Simulation summary

crystal, space group, system, functional, remark, result
half-Heusler MgAuSn, F-43m, "Fuchs–Sondheimer p = 0, no grain-boundary scattering, averaged over orientations", r2SCAN + a Boltzmann size-effect model, not checked against measurements; its bulk resistivity comes from a calculation that missed its lab check, resistivity at 295 K for a film thickness of 5 nm 18.2 uOhm cm; resistivity at 295 K for a film thickness of 10 nm 13.1 uOhm cm; resistivity at 295 K for a film thickness of 20 nm 10.2 uOhm cm; resistivity at 295 K for a film thickness of 50 nm 8.41 uOhm cm
Cu₂Al₃, P-3m1, "single-crystalline, (0001) top surface, in-plane current with I ⟂ [11-20], specularity parameter p = 0 at all surfaces", r2SCAN + a Boltzmann size-effect model, not checked against measurements; its bulk resistivity comes from a calculation that missed its lab check, resistivity at 295 K for a film thickness of 5 nm 22.0 uOhm cm; resistivity at 295 K for a film thickness of 10 nm 14.3 uOhm cm; resistivity at 295 K for a film thickness of 20 nm 10.1 uOhm cm
ScNi, Pm-3m, "single-crystalline, (111) top surface, in-plane current with I ⟂ [10-1], specularity parameter p = 0 at all surfaces", r2SCAN + a Boltzmann size-effect model, not checked against measurements; its bulk resistivity comes from a calculation that missed its lab check, resistivity at 295 K for a film thickness of 5 nm 17.2 uOhm cm; resistivity at 295 K for a film thickness of 10 nm 12.6 uOhm cm; resistivity at 295 K for a film thickness of 20 nm 10.3 uOhm cm
Al2Ti, Cmmm, "(100) top surface, current in that plane and perpendicular to [001], single crystal with fully diffuse surfaces, with the a axis shorter than b", r2SCAN + a Boltzmann size-effect model, not checked against measurements; its bulk resistivity comes from a calculation that missed its lab check, resistivity at 295 K for a film thickness of 5 nm 46.5 uOhm cm; resistivity at 295 K for a film thickness of 10 nm 32.1 uOhm cm; resistivity at 295 K for a film thickness of 20 nm 24.3 uOhm cm
beta-WB, -, "(110) surface orientation, [001] transport direction, no grain boundaries, purely diffuse surface scattering", r2SCAN + a Boltzmann size-effect model, not checked against measurements; its bulk resistivity comes from a calculation that missed its lab check, resistivity at 295 K for a film thickness of 5 nm 17.2 uOhm cm; resistivity at 295 K for a film thickness of 10 nm 13.9 uOhm cm; resistivity at 295 K for a film thickness of 20 nm 12.3 uOhm cm
MnP-type PdSi, Pnma, "(011) top surface, current along [100], single crystal with fully diffuse surfaces", r2SCAN + a Boltzmann size-effect model, not checked against measurements; its bulk resistivity comes from a calculation that missed its lab check, resistivity at 295 K for a film thickness of 5 nm 19.6 uOhm cm; resistivity at 295 K for a film thickness of 10 nm 16.0 uOhm cm; resistivity at 295 K for a film thickness of 20 nm 14.0 uOhm cm
ZrAu₃, Pmmn, "upper face (111), I parallel to the (111) plane and ⊥ [10-1], single grain, diffuse surfaces (p = 0), lattice parameters with a less than b", r2SCAN + a Boltzmann size-effect model, not checked against measurements; its bulk resistivity comes from a calculation that missed its lab check, resistivity at 295 K for a film thickness of 5 nm 34.0 uOhm cm; resistivity at 295 K for a film thickness of 10 nm 29.0 uOhm cm; resistivity at 295 K for a film thickness of 20 nm 26.4 uOhm cm
beta-LiPb, Pm-3m, "Fuchs–Sondheimer p = 0, no grain-boundary scattering, averaged over orientations", RPBE + a Boltzmann size-effect model, not checked against measurements; its bulk resistivity comes from a calculation that missed its lab check; the phonons aren't converged; the lattice has imaginary phonons at 295 K in one or more functionals, resistivity at 295 K for a film thickness of 5 nm 25.2 uOhm cm; resistivity at 295 K for a film thickness of 10 nm 19.9 uOhm cm; resistivity at 295 K for a film thickness of 20 nm 17.4 uOhm cm; resistivity at 295 K for a film thickness of 50 nm 16.1 uOhm cm
B2 IrAl, Pm-3m, "single-crystalline, (001) top surface, in-plane current with I ⟂ [100], specularity parameter p = 0 at all surfaces", r2SCAN + a Boltzmann size-effect model, not checked against measurements; its bulk resistivity comes from a calculation that missed its lab check, resistivity at 295 K for a film thickness of 5 nm 37.3 uOhm cm; resistivity at 295 K for a film thickness of 10 nm 21.4 uOhm cm; resistivity at 295 K for a film thickness of 20 nm 12.8 uOhm cm
Ta₃AlC₂ MAX phase, -, "(10-11) surface orientation, [-12-10] transport direction, no grain boundaries, purely diffuse surface scattering", r2SCAN + a Boltzmann size-effect model, not checked against measurements; its bulk resistivity comes from a calculation that missed its lab check, resistivity at 295 K for a film thickness of 5 nm 80.9 uOhm cm; resistivity at 295 K for a film thickness of 10 nm 55.5 uOhm cm; resistivity at 295 K for a film thickness of 20 nm 40.8 uOhm cm
Cu3Ti-type Cu₃Sn, -, "upper face (110), I parallel to the (110) plane and ⊥ [001], single grain, diffuse surfaces (p = 0), lattice parameters with a less than b", r2SCAN + a Boltzmann size-effect model, not checked against measurements; its bulk resistivity comes from a calculation that missed its lab check, resistivity at 295 K for a film thickness of 5 nm 16.6 uOhm cm; resistivity at 295 K for a film thickness of 10 nm 11.4 uOhm cm; resistivity at 295 K for a film thickness of 20 nm 8.57 uOhm cm
Al4Ca, I4/mmm, "(101) top surface, current in that plane and perpendicular to [010], single crystal with fully diffuse surfaces", r2SCAN + a Boltzmann size-effect model, not checked against measurements; its bulk resistivity comes from a calculation that missed its lab check, resistivity at 295 K for a film thickness of 5 nm 84.3 uOhm cm; resistivity at 295 K for a film thickness of 10 nm 64.9 uOhm cm; resistivity at 295 K for a film thickness of 20 nm 54.4 uOhm cm
fully lithiated graphite (LiC₆), -, "(11-20) surface orientation, [0001] transport direction, no grain boundaries, purely diffuse surface scattering", r2SCAN + a Boltzmann size-effect model, not checked against measurements; its bulk resistivity comes from a calculation that missed its lab check, resistivity at 295 K for a film thickness of 5 nm 63.7 uOhm cm; resistivity at 295 K for a film thickness of 10 nm 43.0 uOhm cm; resistivity at 295 K for a film thickness of 20 nm 30.5 uOhm cm
δ-AuSn, -, "(10-10) surface orientation, [-12-10] transport direction, no grain boundaries, purely diffuse surface scattering", r2SCAN + a Boltzmann size-effect model, not checked against measurements; its bulk resistivity comes from a calculation that missed its lab check, resistivity at 295 K for a film thickness of 5 nm 19.8 uOhm cm; resistivity at 295 K for a film thickness of 10 nm 15.6 uOhm cm; resistivity at 295 K for a film thickness of 20 nm 13.3 uOhm cm
antifluorite Ir₂P, -, "Fuchs–Sondheimer p = 0, no grain-boundary scattering, averaged over orientations", r2SCAN+SOC + a Boltzmann size-effect model, not checked against measurements; its bulk resistivity comes from a calculation that missed its lab check; the lattice has imaginary phonons at 295 K in one or more functionals, resistivity at 295 K for a film thickness of 5 nm 13.4 uOhm cm; resistivity at 295 K for a film thickness of 10 nm 9.42 uOhm cm; resistivity at 295 K for a film thickness of 20 nm 7.21 uOhm cm; resistivity at 295 K for a film thickness of 50 nm 5.81 uOhm cm
MgNiGe, Pnma, "single-crystalline, (101) top surface, in-plane current with I ⟂ [010], specularity parameter p = 0 at all surfaces", r2SCAN + a Boltzmann size-effect model, not checked against measurements; its bulk resistivity comes from a calculation that missed its lab check, resistivity at 295 K for a film thickness of 5 nm 46.8 uOhm cm; resistivity at 295 K for a film thickness of 10 nm 35.1 uOhm cm; resistivity at 295 K for a film thickness of 20 nm 29.0 uOhm cm